Calculated properties

hybrid DFT (HSE06) run on Al4 As4 In1 P1 in R3m, uniaxial strain ∥ [0001]: +0.75% finished: theoretical lowest direct band-gap energy E_dir = 1.833 eV
vdW-DF-cx run on O6 Pd2 Ti1 in P-31m finished: theoretical lowest direct band-gap energy E_dir = 0.776 eV
SG4 run on tellurium trioxide in P6_322 finished: theoretical lowest direct band-gap energy E_dir = 0.434 eV
GW (G0W0 from r²SCAN) run on Ag1 Cd1 O4 P1 in I-4, in the unit cell of NaCdPO4 finished: theoretical lowest direct band-gap energy E_dir = 4.394 eV
DFT-PBEsol run on 27R-silicon carbide, uniaxial strain ∥ [0001]: -2% finished: theoretical lowest direct band-gap energy E_dir = 3.063 eV [measured: unstrained SiC (cubic, F-43m): smallest direct gap 6.0 eV (300 K)]
evGW0@r²SCAN run on AgBS2 in Cc, at 4 GPa finished: theoretical lowest direct band-gap energy E_dir = 1.833 eV
hybrid DFT (HSE06) run on N1 O2 Sc1 Zn2 in Cmc2_1 finished: theoretical lowest direct band-gap energy E_dir = 3.520 eV
hybrid DFT (HSE06) run on Be3CdTe4 in P-43m finished: theoretical lowest direct band-gap energy E_dir = 2.617 eV